According to a mean-field microkinetic model on r2SCAN+rVV10//rev-vdW-DF2 (worse than guessing on published processes), iridium thermal ALD on the Ir(111) surface by alternating IrH(PF₃)₄ and H₂O pulses (doses: 10 Pa for 2 s then 100 Pa for 10 s, with 5 s purges) (remark: this model missed its lab check; unlimited, CVD-like growth from an endless supply of gas) has a net Ir gain per ALD cycle at a substrate temperature of 100 °C of 0.20 atoms/nm² and a net Ir gain per ALD cycle at a substrate temperature of 300 °C of 0.37 atoms/nm². At the DD-r2SCAN level, a pair made of a Nb substitutional on Hf and an O vacancy in monoclinic HfO₂ (O site type: 4 × Hf at mean 2.20 Å, spin polarization 1 μB at q = 0 and 2 μB at q = -1) (remark: such values missed their lab check) shows a spectral width of the emission at T = 0 K (e⁻ capture, initial q = 0) of 0.50 eV. According to r2SCAN, Ir on W's site in amorphous Ta40W35Si25 (mean over sites) (remark: not checked against measurements; a learned potential made the glass; only 2 sites gave a value; sites were chosen for an easy hop of the host's atom) has an impurity–vacancy binding energy with a neighboring V_W (positive values mean attraction) of 0.23 eV, a barrier to jump into a neighbouring W vacancy of 1.34 eV and an activation energy of the vacancy hop relative to that of W itself (difference in barriers minus vacancy binding) of -0.44 eV. At the HSE06 on r2SCAN geometries level, an O atom (neighbours Ga at 1.86 Å (which has 3 O), Zn at 1.95 Å (4 O), Zn at 2.09 Å (5 O), In at 2.27 Å (6 O); 3.51 Å from the defect) at an O vacancy holding one H (charge 0; as H on metal; the missing O was bonded to 1 In, 1 Ga and 1 Zn; nearest metals Ga at 2.0 Å, In at 2.0 Å, Zn at 2.1 Å, Zn at 2.8 Å and Ga at 3.0 Å) in a-InGaZnO₄ (cooling rate 3 K/ps) (remark: a learned potential made the glass; it may ionize in a larger cell; this form is never the stable one in HSE06) shows a l = 0 component of the spin population in the atom's PAW augmentation sphere of 0.005 electrons and a p-orbital spin population in the atom's PAW sphere of 0.034 electrons.